Simulation summary

- trigonal Sn12GeSiO16 in P3m1, neutral oxygen vacancy (V_O) (site 6 of 8), periodic cell with 30 atoms: r²SCAN mean outward shift of the defect site's first shell of neighbours -0.174 Å, largest shift of a host atom 0.177 Å
- hexagonal La2PdAgGe2 in P-6m2, neutral lanthanum vacancy (V_La), periodic cell with 24 atoms: r²SCAN mean outward shift of the defect site's first shell of neighbours -0.011 Å, largest shift of a host atom 0.143 Å
- Sc2CuGa2 in P4/mbm, neutral Ga-on-Cu antisite, 30-atom cell: r²SCAN mean outward shift of the defect site's first shell of neighbours 0.103 Å, largest shift of a host atom 0.105 Å
- tetragonal La2Pd4Zn3In in P-4m2, neutral antisite lanthanum on the palladium sublattice (La_Pd) (site 2 of 3), periodic cell with 30 atoms: r²SCAN mean outward shift of the defect site's first shell of neighbours 0.301 Å, largest shift of a host atom 0.381 Å
- monoclinic Ta3Nb8 in C2/m, neutral niobium vacancy (V_Nb) (next to 4 Nb and 4 Ta), periodic cell with 33 atoms: r²SCAN mean outward shift of the defect site's first shell of neighbours -0.103 Å, largest shift of a host atom 0.150 Å
- tetragonal CsRbMg2Bi2 in P4mm, neutral antisite rubidium on the cesium sublattice (Rb_Cs), periodic cell with 48 atoms: r²SCAN mean outward shift of the defect site's first shell of neighbours -0.016 Å, largest shift of a host atom 0.045 Å
- orthorhombic PbPdO2 (lead palladium oxide) in Imma, neutral lead vacancy (V_Pb), periodic cell with 32 atoms: r²SCAN mean outward shift of the defect site's first shell of neighbours 0.071 Å, largest shift of a host atom 0.124 Å
- tetragonal Pb6CdTe7 in I4/mmm, neutral tellurium vacancy (V_Te) (site 2 of 4), periodic cell with 28 atoms: PBEsol mean outward shift of the defect site's first shell of neighbours -0.122 Å, largest shift of a host atom 0.367 Å
- tetragonal In5S8 in I-4m2, neutral sulfur vacancy (V_S) (4-fold site), periodic cell with 26 atoms: r²SCAN mean outward shift of the defect site's first shell of neighbours 0.822 Å, largest shift of a host atom 2.373 Å
- orthorhombic Pd3Ag5 in Cmmm, neutral antisite palladium on the silver sublattice (Pd_Ag) (site 3 of 3), periodic cell with 32 atoms: r²SCAN mean outward shift of the defect site's first shell of neighbours -0.016 Å, largest shift of a host atom 0.025 Å
- orthorhombic Nb13W3 in Amm2, neutral niobium vacancy (V_Nb) (site 6 of 7), periodic cell with 32 atoms: r²SCAN mean outward shift of the defect site's first shell of neighbours -0.104 Å, largest shift of a host atom 0.136 Å
- cubic MoRh7 in Fm-3m, neutral antisite rhodium on the molybdenum sublattice (Rh_Mo), periodic cell with 32 atoms: r²SCAN mean outward shift of the defect site's first shell of neighbours 0.021 Å, largest shift of a host atom 0.021 Å